HfSeS (P3m1, #156), atomically thin sheet, N = 3 layers by PBE+D3(BJ) => nearest-neighbor distance averaged over all atoms 2.586 Å, thickness excluding van der Waals radii 15.08 Å, average interlayer spacing 6.019 Å